With binary-encounter-Bethe (BEB) theory on G0W0 levels//ωB97X-D3(BJ), we obtain for gaseous Sc(OH)(OiPr)2 (name: hydroxodiisopropoxoscandium) (remark: not checked against measurements) an electron collisional ionisation rate coefficient in a Maxwellian plasma with kT_e = 2 eV of 5.6e-16 m³/s, an electron collisional ionisation rate coefficient in a Maxwellian plasma with kT_e = 3 eV of 4.9e-15 m³/s, an electron collisional ionisation rate coefficient in a Maxwellian plasma with kT_e = 5 eV of 3.4e-14 m³/s and an electron collisional ionisation rate coefficient in a Maxwellian plasma with kT_e = 10 eV of 1.8e-13 m³/s. Calculations on gaseous W(CO)4(thf) (name: tetracarbonyl(tetrahydrofuran)tungsten) with binary-encounter-Bethe (BEB) theory on Hartree-Fock orbitals with an ωB97M-V threshold (remark: not checked against measurements) yield an electron collisional ionisation rate coefficient in a Maxwellian plasma with kT_e = 2 eV of 1.6e-15 m³/s, an electron collisional ionisation rate coefficient in a Maxwellian plasma with kT_e = 3 eV of 8.3e-15 m³/s, an electron collisional ionisation rate coefficient in a Maxwellian plasma with kT_e = 5 eV of 3.9e-14 m³/s and an electron collisional ionisation rate coefficient in a Maxwellian plasma with kT_e = 10 eV of 1.8e-13 m³/s. With binary-encounter-Bethe (BEB) theory on G0W0 levels//ωB97X-D3(BJ), we obtain for gaseous Cu(N2) (name: (dinitrogen)copper) (remark: not checked against measurements) an electron collisional ionisation rate coefficient in a Maxwellian plasma with kT_e = 2 eV of 6.9e-16 m³/s, an electron collisional ionisation rate coefficient in a Maxwellian plasma with kT_e = 3 eV of 3.5e-15 m³/s, an electron collisional ionisation rate coefficient in a Maxwellian plasma with kT_e = 5 eV of 1.5e-14 m³/s and an electron collisional ionisation rate coefficient in a Maxwellian plasma with kT_e = 10 eV of 6.1e-14 m³/s. With binary-encounter-Bethe (BEB) theory on G0W0 levels//ωB97X-D3(BJ), we obtain for gaseous TaCl(NH2) (name: amidochlorotantalum) (remark: not checked against measurements; a ground state's spin is unsure; spin-contaminated) an electron collisional ionisation rate coefficient in a Maxwellian plasma with kT_e = 2 eV of 1.3e-15 m³/s, an electron collisional ionisation rate coefficient in a Maxwellian plasma with kT_e = 3 eV of 6.6e-15 m³/s, an electron collisional ionisation rate coefficient in a Maxwellian plasma with kT_e = 5 eV of 3e-14 m³/s and an electron collisional ionisation rate coefficient in a Maxwellian plasma with kT_e = 10 eV of 1.2e-13 m³/s. With binary-encounter-Bethe (BEB) theory on G0W0 levels//ωB97X-D3(BJ), we obtain for gaseous SiH2(NMe3) (name: dihydrido(trimethylamine)silicon) (remark: not checked against measurements) an electron collisional ionisation rate coefficient in a Maxwellian plasma with kT_e = 2 eV of 1.3e-15 m³/s, an electron collisional ionisation rate coefficient in a Maxwellian plasma with kT_e = 3 eV of 6.9e-15 m³/s, an electron collisional ionisation rate coefficient in a Maxwellian plasma with kT_e = 5 eV of 3.2e-14 m³/s and an electron collisional ionisation rate coefficient in a Maxwellian plasma with kT_e = 10 eV of 1.4e-13 m³/s. Calculations on gaseous SiMe(NH2)3 (name: triamino(methyl)silane) with binary-encounter-Bethe (BEB) theory on G0W0 levels//ωB97X-D3(BJ) (remark: not checked against measurements) yield an electron collisional ionisation rate coefficient in a Maxwellian plasma with kT_e = 2 eV of 4.2e-16 m³/s, an electron collisional ionisation rate coefficient in a Maxwellian plasma with kT_e = 3 eV of 3.3e-15 m³/s, an electron collisional ionisation rate coefficient in a Maxwellian plasma with kT_e = 5 eV of 2.1e-14 m³/s and an electron collisional ionisation rate coefficient in a Maxwellian plasma with kT_e = 10 eV of 1.1e-13 m³/s. Calculations on gaseous Al(CH2SiMe3)Cl2 (name: dichloro(trimethylsilylmethyl)aluminium) with binary-encounter-Bethe (BEB) theory on G0W0 levels//ωB97X-D3(BJ) (remark: not checked against measurements) yield an electron collisional ionisation rate coefficient in a Maxwellian plasma with kT_e = 2 eV of 4.7e-16 m³/s, an electron collisional ionisation rate coefficient in a Maxwellian plasma with kT_e = 3 eV of 4.5e-15 m³/s, an electron collisional ionisation rate coefficient in a Maxwellian plasma with kT_e = 5 eV of 3.3e-14 m³/s and an electron collisional ionisation rate coefficient in a Maxwellian plasma with kT_e = 10 eV of 1.8e-13 m³/s. Calculations on gaseous PMe2(OiPr) (name: isopropoxydimethylphosphine) with binary-encounter-Bethe (BEB) theory on Hartree-Fock orbitals with an ωB97M-V threshold (remark: not checked against measurements) yield an electron collisional ionisation rate coefficient in a Maxwellian plasma with kT_e = 2 eV of 5e-16 m³/s, an electron collisional ionisation rate coefficient in a Maxwellian plasma with kT_e = 3 eV of 3.6e-15 m³/s, an electron collisional ionisation rate coefficient in a Maxwellian plasma with kT_e = 5 eV of 2.3e-14 m³/s and an electron collisional ionisation rate coefficient in a Maxwellian plasma with kT_e = 10 eV of 1.2e-13 m³/s. With binary-encounter-Bethe (BEB) theory on G0W0 levels//ωB97X-D3(BJ), we obtain for gaseous Hf(MeCp)2(OMe) (name: methoxobis(methylcyclopentadienyl)hafnium) (remark: not checked against measurements) an electron collisional ionisation rate coefficient in a Maxwellian plasma with kT_e = 2 eV of 3.5e-15 m³/s, an electron collisional ionisation rate coefficient in a Maxwellian plasma with kT_e = 3 eV of 1.6e-14 m³/s, an electron collisional ionisation rate coefficient in a Maxwellian plasma with kT_e = 5 eV of 7.6e-14 m³/s and an electron collisional ionisation rate coefficient in a Maxwellian plasma with kT_e = 10 eV of 3.3e-13 m³/s. With binary-encounter-Bethe (BEB) theory on G0W0 levels//ωB97X-D3(BJ), we obtain for gaseous MoEtCl4 (name: tetrachloro(ethyl)molybdenum) (remark: not checked against measurements) an electron collisional ionisation rate coefficient in a Maxwellian plasma with kT_e = 2 eV of 5.6e-16 m³/s, an electron collisional ionisation rate coefficient in a Maxwellian plasma with kT_e = 3 eV of 5e-15 m³/s, an electron collisional ionisation rate coefficient in a Maxwellian plasma with kT_e = 5 eV of 3.4e-14 m³/s and an electron collisional ionisation rate coefficient in a Maxwellian plasma with kT_e = 10 eV of 1.8e-13 m³/s. With binary-encounter-Bethe (BEB) theory on G0W0 levels//ωB97X-D3(BJ), we obtain for gaseous Si(OMe)3(OiPr) (name: isopropoxytrimethoxysilane) (remark: not checked against measurements) an electron collisional ionisation rate coefficient in a Maxwellian plasma with kT_e = 2 eV of 3.7e-16 m³/s, an electron collisional ionisation rate coefficient in a Maxwellian plasma with kT_e = 3 eV of 3.7e-15 m³/s, an electron collisional ionisation rate coefficient in a Maxwellian plasma with kT_e = 5 eV of 2.8e-14 m³/s and an electron collisional ionisation rate coefficient in a Maxwellian plasma with kT_e = 10 eV of 1.7e-13 m³/s. With binary-encounter-Bethe (BEB) theory on G0W0 levels//ωB97X-D3(BJ), we obtain for gaseous BMe2(CH2tBu) (name: dimethyl(neopentyl)borane) (remark: not checked against measurements) an electron collisional ionisation rate coefficient in a Maxwellian plasma with kT_e = 2 eV of 3.7e-16 m³/s, an electron collisional ionisation rate coefficient in a Maxwellian plasma with kT_e = 3 eV of 3.7e-15 m³/s, an electron collisional ionisation rate coefficient in a Maxwellian plasma with kT_e = 5 eV of 2.8e-14 m³/s and an electron collisional ionisation rate coefficient in a Maxwellian plasma with kT_e = 10 eV of 1.6e-13 m³/s. Calculations on gaseous SiF2Cl (name: chlorodifluorosilyl radical) with binary-encounter-Bethe (BEB) theory on G0W0 levels//ωB97X-D3(BJ) (remark: not checked against measurements) yield an electron collisional ionisation rate coefficient in a Maxwellian plasma with kT_e = 2 eV of 9.2e-17 m³/s, an electron collisional ionisation rate coefficient in a Maxwellian plasma with kT_e = 3 eV of 9.2e-16 m³/s, an electron collisional ionisation rate coefficient in a Maxwellian plasma with kT_e = 5 eV of 7.3e-15 m³/s and an electron collisional ionisation rate coefficient in a Maxwellian plasma with kT_e = 10 eV of 4.5e-14 m³/s. Calculations on gaseous Ta(NH2)2 (name: diamidotantalum) with binary-encounter-Bethe (BEB) theory on G0W0 levels//ωB97X-D3(BJ) (remark: not checked against measurements) yield an electron collisional ionisation rate coefficient in a Maxwellian plasma with kT_e = 2 eV of 2.4e-15 m³/s, an electron collisional ionisation rate coefficient in a Maxwellian plasma with kT_e = 3 eV of 1e-14 m³/s, an electron collisional ionisation rate coefficient in a Maxwellian plasma with kT_e = 5 eV of 3.8e-14 m³/s and an electron collisional ionisation rate coefficient in a Maxwellian plasma with kT_e = 10 eV of 1.3e-13 m³/s. With binary-encounter-Bethe (BEB) theory on G0W0 levels//ωB97X-D3(BJ), we obtain for gaseous AsOBr3 (name: tribromooxoarsenic) (remark: not checked against measurements) an electron collisional ionisation rate coefficient in a Maxwellian plasma with kT_e = 2 eV of 3.6e-16 m³/s, an electron collisional ionisation rate coefficient in a Maxwellian plasma with kT_e = 3 eV of 3.4e-15 m³/s, an electron collisional ionisation rate coefficient in a Maxwellian plasma with kT_e = 5 eV of 2.4e-14 m³/s and an electron collisional ionisation rate coefficient in a Maxwellian plasma with kT_e = 10 eV of 1.2e-13 m³/s. Calculations on gaseous CuCp(C2Me2) (name: (2-butyne)(cyclopentadienyl)copper) with binary-encounter-Bethe (BEB) theory on G0W0 levels//ωB97X-D3(BJ) (remark: not checked against measurements) yield an electron collisional ionisation rate coefficient in a Maxwellian plasma with kT_e = 2 eV of 1.3e-15 m³/s, an electron collisional ionisation rate coefficient in a Maxwellian plasma with kT_e = 3 eV of 7.3e-15 m³/s, an electron collisional ionisation rate coefficient in a Maxwellian plasma with kT_e = 5 eV of 3.9e-14 m³/s and an electron collisional ionisation rate coefficient in a Maxwellian plasma with kT_e = 10 eV of 1.8e-13 m³/s. Calculations on gaseous Ag(PMe3) (name: (trimethylphosphine)silver) with binary-encounter-Bethe (BEB) theory on G0W0 levels//ωB97X-D3(BJ) (remark: not checked against measurements) yield an electron collisional ionisation rate coefficient in a Maxwellian plasma with kT_e = 2 eV of 3.6e-15 m³/s, an electron collisional ionisation rate coefficient in a Maxwellian plasma with kT_e = 3 eV of 1.3e-14 m³/s, an electron collisional ionisation rate coefficient in a Maxwellian plasma with kT_e = 5 eV of 4.8e-14 m³/s and an electron collisional ionisation rate coefficient in a Maxwellian plasma with kT_e = 10 eV of 1.8e-13 m³/s. Calculations on gaseous Ru(C6H6)(cod) (name: (benzene)(1,5-cyclooctadiene)ruthenium) with binary-encounter-Bethe (BEB) theory on Hartree-Fock orbitals with an ωB97M-V threshold (remark: not checked against measurements) yield an electron collisional ionisation rate coefficient in a Maxwellian plasma with kT_e = 2 eV of 2.3e-15 m³/s. Calculations on gaseous WCl2Br3 (name: tribromodichlorotungsten) with binary-encounter-Bethe (BEB) theory on G0W0 levels//ωB97X-D3(BJ) (remark: not checked against measurements) yield an electron collisional ionisation rate coefficient in a Maxwellian plasma with kT_e = 2 eV of 7.8e-16 m³/s, an electron collisional ionisation rate coefficient in a Maxwellian plasma with kT_e = 3 eV of 6.3e-15 m³/s, an electron collisional ionisation rate coefficient in a Maxwellian plasma with kT_e = 5 eV of 4e-14 m³/s and an electron collisional ionisation rate coefficient in a Maxwellian plasma with kT_e = 10 eV of 1.9e-13 m³/s. With binary-encounter-Bethe (BEB) theory on G0W0 levels//ωB97X-D3(BJ), we obtain for gaseous Hdmae (name: 2-dimethylaminoethanol) (remark: not checked against measurements) an electron collisional ionisation rate coefficient in a Maxwellian plasma with kT_e = 2 eV of 3.2e-16 m³/s, an electron collisional ionisation rate coefficient in a Maxwellian plasma with kT_e = 3 eV of 2.6e-15 m³/s, an electron collisional ionisation rate coefficient in a Maxwellian plasma with kT_e = 5 eV of 1.8e-14 m³/s and an electron collisional ionisation rate coefficient in a Maxwellian plasma with kT_e = 10 eV of 1e-13 m³/s. With binary-encounter-Bethe (BEB) theory on G0W0 levels//ωB97X-D3(BJ), we obtain for gaseous Co(C2H4) (name: (ethylene)cobalt) (remark: not checked against measurements; a ground state's spin is unsure; spin-contaminated) an electron collisional ionisation rate coefficient in a Maxwellian plasma with kT_e = 2 eV of 1.1e-15 m³/s, an electron collisional ionisation rate coefficient in a Maxwellian plasma with kT_e = 3 eV of 5.1e-15 m³/s, an electron collisional ionisation rate coefficient in a Maxwellian plasma with kT_e = 5 eV of 2.2e-14 m³/s and an electron collisional ionisation rate coefficient in a Maxwellian plasma with kT_e = 10 eV of 8.6e-14 m³/s. Calculations on gaseous POBr3 (name: tribromooxophosphorus) with binary-encounter-Bethe (BEB) theory on Hartree-Fock orbitals with an ωB97M-V threshold (remark: not checked against measurements) yield an electron collisional ionisation rate coefficient in a Maxwellian plasma with kT_e = 2 eV of 2.6e-16 m³/s. With binary-encounter-Bethe (BEB) theory on G0W0 levels//ωB97X-D3(BJ), we obtain for gaseous TeMePh (name: methyl(phenyl)tellurium) (remark: not checked against measurements) an electron collisional ionisation rate coefficient in a Maxwellian plasma with kT_e = 2 eV of 1.5e-15 m³/s, an electron collisional ionisation rate coefficient in a Maxwellian plasma with kT_e = 3 eV of 8.8e-15 m³/s, an electron collisional ionisation rate coefficient in a Maxwellian plasma with kT_e = 5 eV of 4.4e-14 m³/s and an electron collisional ionisation rate coefficient in a Maxwellian plasma with kT_e = 10 eV of 1.9e-13 m³/s. Calculations on gaseous SiPhF3 (name: trifluoro(phenyl)silane) with binary-encounter-Bethe (BEB) theory on G0W0 levels//ωB97X-D3(BJ) (remark: not checked against measurements) yield an electron collisional ionisation rate coefficient in a Maxwellian plasma with kT_e = 2 eV of 3.4e-16 m³/s, an electron collisional ionisation rate coefficient in a Maxwellian plasma with kT_e = 3 eV of 2.8e-15 m³/s, an electron collisional ionisation rate coefficient in a Maxwellian plasma with kT_e = 5 eV of 2e-14 m³/s and an electron collisional ionisation rate coefficient in a Maxwellian plasma with kT_e = 10 eV of 1.1e-13 m³/s. Calculations on gaseous CFBr3 (name: tribromofluoromethane) with binary-encounter-Bethe (BEB) theory on G0W0 levels//ωB97X-D3(BJ) (remark: not checked against measurements) yield an electron collisional ionisation rate coefficient in a Maxwellian plasma with kT_e = 2 eV of 3.7e-16 m³/s, an electron collisional ionisation rate coefficient in a Maxwellian plasma with kT_e = 3 eV of 3.3e-15 m³/s, an electron collisional ionisation rate coefficient in a Maxwellian plasma with kT_e = 5 eV of 2.2e-14 m³/s and an electron collisional ionisation rate coefficient in a Maxwellian plasma with kT_e = 10 eV of 1.1e-13 m³/s. With binary-encounter-Bethe (BEB) theory on G0W0 levels//ωB97X-D3(BJ), we obtain for gaseous InMe(OiPr) (name: isopropoxo(methyl)indium) (remark: not checked against measurements) an electron collisional ionisation rate coefficient in a Maxwellian plasma with kT_e = 2 eV of 7.1e-16 m³/s, an electron collisional ionisation rate coefficient in a Maxwellian plasma with kT_e = 3 eV of 4.7e-15 m³/s, an electron collisional ionisation rate coefficient in a Maxwellian plasma with kT_e = 5 eV of 2.7e-14 m³/s and an electron collisional ionisation rate coefficient in a Maxwellian plasma with kT_e = 10 eV of 1.3e-13 m³/s. Calculations on gaseous Zr(OiPr)4 (name: tetraisopropoxozirconium) with binary-encounter-Bethe (BEB) theory on G0W0 levels//ωB97X-D3(BJ) (remark: not checked against measurements) yield an electron collisional ionisation rate coefficient in a Maxwellian plasma with kT_e = 2 eV of 9.4e-16 m³/s, an electron collisional ionisation rate coefficient in a Maxwellian plasma with kT_e = 3 eV of 8.3e-15 m³/s, an electron collisional ionisation rate coefficient in a Maxwellian plasma with kT_e = 5 eV of 5.8e-14 m³/s and an electron collisional ionisation rate coefficient in a Maxwellian plasma with kT_e = 10 eV of 3.1e-13 m³/s. Calculations on gaseous Al(vinyl)2 (name: divinylaluminium) with binary-encounter-Bethe (BEB) theory on G0W0 levels//ωB97X-D3(BJ) (remark: not checked against measurements) yield an electron collisional ionisation rate coefficient in a Maxwellian plasma with kT_e = 2 eV of 8.1e-16 m³/s, an electron collisional ionisation rate coefficient in a Maxwellian plasma with kT_e = 3 eV of 5e-15 m³/s, an electron collisional ionisation rate coefficient in a Maxwellian plasma with kT_e = 5 eV of 2.6e-14 m³/s and an electron collisional ionisation rate coefficient in a Maxwellian plasma with kT_e = 10 eV of 1.2e-13 m³/s. With binary-encounter-Bethe (BEB) theory on G0W0 levels//ωB97X-D3(BJ), we obtain for gaseous Cu(hfac) (name: (hexafluoroacetylacetonato)copper) (remark: not checked against measurements) an electron collisional ionisation rate coefficient in a Maxwellian plasma with kT_e = 2 eV of 2.6e-16 m³/s, an electron collisional ionisation rate coefficient in a Maxwellian plasma with kT_e = 3 eV of 2.2e-15 m³/s, an electron collisional ionisation rate coefficient in a Maxwellian plasma with kT_e = 5 eV of 1.7e-14 m³/s and an electron collisional ionisation rate coefficient in a Maxwellian plasma with kT_e = 10 eV of 1.1e-13 m³/s. With binary-encounter-Bethe (BEB) theory on G0W0 levels//ωB97X-D3(BJ), we obtain for gaseous AsO2 (name: arsenic dioxide) (remark: not checked against measurements) an electron collisional ionisation rate coefficient in a Maxwellian plasma with kT_e = 2 eV of 7.3e-17 m³/s, an electron collisional ionisation rate coefficient in a Maxwellian plasma with kT_e = 3 eV of 8e-16 m³/s, an electron collisional ionisation rate coefficient in a Maxwellian plasma with kT_e = 5 eV of 6.4e-15 m³/s and an electron collisional ionisation rate coefficient in a Maxwellian plasma with kT_e = 10 eV of 3.8e-14 m³/s. Calculations on gaseous dmp (name: 3-dimethylaminopropyl radical) with binary-encounter-Bethe (BEB) theory on G0W0 levels//ωB97X-D3(BJ) (remark: not checked against measurements) yield an electron collisional ionisation rate coefficient in a Maxwellian plasma with kT_e = 2 eV of 5.4e-16 m³/s, an electron collisional ionisation rate coefficient in a Maxwellian plasma with kT_e = 3 eV of 3.8e-15 m³/s, an electron collisional ionisation rate coefficient in a Maxwellian plasma with kT_e = 5 eV of 2.3e-14 m³/s and an electron collisional ionisation rate coefficient in a Maxwellian plasma with kT_e = 10 eV of 1.2e-13 m³/s. With binary-encounter-Bethe (BEB) theory on G0W0 levels//ωB97X-D3(BJ), we obtain for gaseous RuO3F2 (name: difluorotrioxoruthenium) (remark: not checked against measurements; spin-contaminated) an electron collisional ionisation rate coefficient in a Maxwellian plasma with kT_e = 2 eV of 4.5e-17 m³/s, an electron collisional ionisation rate coefficient in a Maxwellian plasma with kT_e = 3 eV of 6.7e-16 m³/s, an electron collisional ionisation rate coefficient in a Maxwellian plasma with kT_e = 5 eV of 6.9e-15 m³/s and an electron collisional ionisation rate coefficient in a Maxwellian plasma with kT_e = 10 eV of 5e-14 m³/s.